At the HSE level, Bi substituting for S in Rb2Pt3S4 (space group Fmmm) (1 in 16) shows a unit cell dimension a of 6.446 Å, a cell parameter along the b axis of 10.90 Å, a length of lattice vector c of 13.63 Å, an average nearest-neighbor distance at the 3-coordinate dopant site of 2.697 Å and a lattice volume change on a per-atom basis of 2.450 %.
At the optB88-vdW level, the (110) surface plane of CaYPt₂ (space group #38) (10.0 Å thick film) (remark: doubtful: it includes the strain energy of another functional's geometry) shows a surface formation energy of 1.15 J/m2.
At the r2SCAN+rVV10 level, the (10-11) surface of Ni3Si4 (space group R-3m) (9.3 Å film) shows a work function Φ of 5.01 eV.
At the HSE level, Mg₄SnTe₄Se (space group #8) shows a theoretical electronic band gap of 2.01 eV.
At the HSE level, the (112̄0) surface plane of SrCuP (space group #187) (18.2 Å thick film) (remark: doubtful: it includes the strain energy of another functional's geometry) shows a surface formation energy of 0.91 J/m2.
According to HSE, a Si atom occupying a C lattice site (site 8 of 8) in Ta₅Ti₃C₈ (space group #160) (Si doping level: 4.17%) has a density of electronic states g(E) within roughly 0.4 eV on either side of the Fermi level of 0.241 states/eV per atom.
At the r²SCAN level, Sr4Sn2PO7 (space group Cm) (middle pair) shows a theoretical largest energy gap near the Fermi level of 0.741 eV and a theoretical HOMO-LUMO energy gap ΔEHL of 0.741 eV.
According to HSE, In₂Ga₂Al₂N₃AsP₂ (space group #1) has a theoretical electronic band gap of 0.00 eV.
According to GGA-PBEsol, Cs3K2AuAs2 (space group R-3m) has a volume of 35.1 Å³ per atom.
According to HISS, Na₂ScO₆I (space group #148) has a theoretical electronic band gap of 5.25 eV.
According to HSE, the (100) surface plane of LaNiCuSi₂ (space group #119) (8.2 Å thick film) has a density of electronic states g(E) within roughly 0.2 eV on either side of the Fermi level of 0.561 states/eV per atom.
According to r²SCAN, neutral In on the Ba site in BaInP (space group #129) (cell size N_atoms = 24) (remark: doubtful: the average over energy may be far from the value at the Fermi level itself, and can even change the other way) has a density of electronic states g(E) within roughly 0.4 eV on either side of the Fermi level of 0.263 states/eV per atom.
According to HSE, a neutral N self-interstitial in PbC₂N₂S₂ (space group #15) (cell size N_atoms = 28) has a theoretical largest energy gap near the Fermi level of 1.680 eV, a theoretical HOMO-LUMO energy gap ΔEHL of 1.680 eV, a M_tot per cell of 1 μB and a highest spin moment of any atom of 0.212 μB.
According to r²SCAN, In substituting for Sn in NbSnS2Se2 (space group P-3m1) (1 in 4) (remark: doubtful: it includes the strain energy of another functional's geometry) has a substitution energy of -0.05 eV.
According to GGA-PBEsol, the (101) surface plane of LaNi₄Zn₂ (space group #139) (11.7 Å thick film) has a work function Φ of 4.60 eV.
According to r²SCAN, a Ca atom occupying an Ag lattice site (site 4 of 4) in Ag₄HgGe₂S₇ (space group #9) (1/8 substitution) has a unit cell dimension a of 17.70 Å, a cell parameter along the b axis of 6.972 Å, a length of lattice vector c of 10.54 Å, an average nearest-neighbor distance at the 4-coordinate dopant site of 2.790 Å and a lattice volume change on a per-atom basis of 2.095 %.
At the TM level, TaSn₃S₂Se₆ (space group #10) shows a theoretical electronic band gap of 0.00 eV.
At the BEEF-vdW level, the (010) surface plane of Ba₃In₂Ge₂ (space group #71) (10.1 Å thick film) shows a work function Φ of 2.84 eV.
At the r²SCAN level, the (010) surface plane of SrPtCuAl₅ (space group #44) (10.9 Å thick film) shows a density of electronic states g(E) within roughly 0.2 eV on either side of the Fermi level of 0.351 states/eV per atom.
At the r²SCAN level, the neutral F vacancy (7-fold site) in Pb₇F₁₂Cl₂ (space group #174) (cell size N_atoms = 42) shows a M_tot per cell of 1 μB and a highest spin moment of any atom of 0.116 μB.
According to GGA-PBEsol, the (101) surface of TiCo5Al4 (space group P4/mmm) (5.6 Å film) has a surface formation energy of 2.96 J/m2.
According to HISS, the (110) surface plane of RbTlS (space group #12) (12.6 Å thick film) has a theoretical electronic band gap of 2.09 eV.
At the GGA-PBEsol level, Mn substituting for Ti (14-fold site) in Ti3Co4Zn (space group R-3m) (1 in 12) shows a density of electronic states g(E) within roughly 0.4 eV on either side of the Fermi level of 0.660 states/eV per atom, a spin polarization ratio near the Fermi energy of 28.30 %, a M_tot per cell of 10.66 μB and a highest spin moment of any atom of 3.025 μB.
According to r²SCAN, a (001)-oriented slab of SrGe (t ≈ 10 Å, outermost Sr atoms replaced with Ba) has a work function Φ of 2.34 eV.